LAK on r²SCAN geometries run on amorphous In-Ga-Zn oxide (In:Ga:Zn = 2:3:1), Ga atom (bonded to 4 O; 2.46 Å from the defect) at interstitial H (charge +1; as a hydroxyl; nearest metals Ga at 2.5 Å, In at 2.7 Å, In at 2.9 Å, Zn at 3.1 Å and Ga at 3.1 Å) (remark: such values missed their lab check; a learned potential made the glass) finished: ⁷¹Ga quadrupole coupling constant (C_Q) = -25.2 MHz